Calculated properties

Calculations on trigonal PtZrSnSe6 in #163 with rev-vdW-DF2 yield an energy relative to the P312 ordering of -8.757 meV atom⁻¹.